First-principles data

Compound & Symmetry & Case & Theory & Formation energy from the elements [eV/atom] \\
\hline
tetragonal LaNbO4 & - & - & DFT (r2SCAN) & -3.44 \\
Ta2Mo2C3 & R-3m & - & DFT (r2SCAN) & -0.43 \\
Cu2HgSiTe2Se2 & C2 & - & DFT (r2SCAN) & -0.24 \\
ZnNiGe2O6 & R3 & - & hybrid DFT (HSE06) & -1.64 \\
CaOsO3 & Pnma & - & DFT (r2SCAN) & -1.96 \\
La4NiSn8 & Pmm2 & - & r²SCAN+rVV10 & -0.74 \\
Ti2W & P-3m1 & - & DFT-PBEsol & -0.01 \\
Sc5SbTe5 & Cm & - & DFT (r2SCAN) & -1.38 \\
Ti3Zn & P63/mmc & non-spin-polarized & DFT (r2SCAN) & -0.09 \\
Ni5Ge3 & C2/c & - & revTPSS & -0.38 \\
Mg36N & P-3m1 & no spin & DFT (r2SCAN) & -0.04 \\
Mg31PtC48 & Cm & - & DFT (r2SCAN) & 0.14 \\
Ca5LaPd6 & Cmmm & - & DFT (r2SCAN) & -0.70 \\
Lu12Sb3AsO28 & C2/m & - & r²SCANh & -3.20 \\
La2Mo2O9 & P1 & - & r²SCAN+rVV10 & -2.91 \\
NaBa3SbO6 & R-3c & - & DFT (r2SCAN) & -2.52 \\
LiMoO3 & Cc & - & r²SCAN+U & -2.09 \\
Ta5Pt & C2/m & - & DFT (r2SCAN) & -0.30 \\
Mo2AlC MAX phase & - & - & DFT-PBEsol & -0.21 \\
Ba2GeSe4 & P21/m & - & r²SCAN+rVV10 & -1.60 \\
SmSF & P4/nmm & - & DFT (r2SCAN) & -3.38 \\
BaDyCuTe3 & Cmcm & - & r²SCAN+rVV10 & -1.47 \\
Co2Ni5 & C2/c & - & r²SCAN+rVV10 & 0.01 \\
W3Ru5B2 & P4/mbm & - & DFT (r2SCAN) & -0.10 \\